DFT results

| Formula | Symmetry | Case | Method | Remark | Result |
|---|---|---|---|---|---|
| pristine anatase TiO$_{2}$(101) | - | surface Ti atom (bonded to 5 O, and to As of the adsorbate; 0.8 Å below the adsorbate-free surface's top heavy atom) beside intact adsorbed AsH3, surface coverage 0.86 nm⁻² | r2SCAN on r2SCAN+rVV10 geometries | - | atoms-in-molecules (AIM) charge on Ti in the ground state 2.26 e; Bader charge of Ti with the core hole (hole charge included) 2.04 e |
| added Ti atom in organosilicate glass (SiCOH), methyl-to-silicon ratio 2:3 | - | defect charge 0, energetically preferred site of each cell, arithmetic mean over cells | r2SCAN | the glass is a bond-switching model | atoms-in-molecules (AIM) charge on Ti 1.61 e; total magnetisation 1.5 μB |
| bare Pt(111) | - | Ti atom (in C6H18N3Ti; bonded to 3 N, and to 3 Pt of the surface) of the adsorbed product of the step Ti(NMe2)4 → Ti(NMe2)3* + NMe2*, coverage 0.94 per nm² | r2SCAN on r2SCAN+rVV10 geometries | the program warned about the relaxation's electronic state; the product may have lower forms | atoms-in-molecules (AIM) charge on Ti in the ground state 1.88 e; Bader charge of Ti with the core hole (hole charge included) 1.52 e; Bader electrons gained by the adsorbate upon core-hole creation (overestimates the charge transfer) 1.13 |
| TiSi$_{2}$ (titanium disilicide) | P6$_{2}$22 | C40-type structure | r2SCAN | - | Bader charge of Ti on the site beside 10 Si 1.23 e; Bader charge of Si at the site neighbouring 5 Si and 5 Ti -0.62 e |
| NbN (niobium mononitride) | P$\bar{6}$m2 | vacancy-assisted Ti migration, Nb-site substitutional–vacancy pair, vacancy also on the Nb site | r2SCAN | - | Bader charge on Ti at the saddle point 1.62 e; m_Ti at the TS 0 μB; relaxation volume ΔV$_{rel}$ at the transition state -4.4 Å3; closest Ti-N contact in the saddle-point configuration 2.20 Å |
| antiferrodistortive strontium titanium oxide | - | Mg–vacancy defect pair ($\mathrm{Mg_{Ti}}$–$\mathrm{V_{O}}$), charge 0, on the O site with 2 Ti at 1.96 Å and 4 Sr at 2.76 Å, atom: Ti with 5 O at 1.78 to 1.94 Å, 2.1 Å from the defect | r2SCAN | - | QTAIM atomic charge of Ti in the ground state 2.19 e; Δq$_{Bader}$(Ti) relative to the pristine bulk -0.10 e |
| hydroxylated (111) surface of bixbyite-type Y$_{2}$O$_{3}$ with a bridging OH coverage of 3.1 nm⁻² | - | Ti atom (in C6H18N3Ti; bonded to 3 N, and to O of the surface) of the adsorbed product of the step O-H* + Ti(NMe2)4 → O-Ti(NMe2)3* + HNMe2, surface coverage 0.52 nm⁻² | r2SCAN on r2SCAN+rVV10 geometries | the product may have lower forms | atoms-in-molecules (AIM) charge on Ti in the ground state 2.06 e |
| an extra Ti atom in amorphous Ru50Ti50 | - | relaxed from the largest voids, mean over sites | r2SCAN | a learned potential made the glass | atoms-in-molecules (AIM) charge on Ti at the saddle of the easiest diffusion jump 1.07 e; Ti Bader volume in the transition state for the lowest-barrier migration hop 11.4 Å3; local magnetic moment of Ti at the transition state of the lowest-barrier jump 0.1 μB; nearest-neighbour distance of Ti at the saddle point of the lowest-barrier hop 2.42 Å |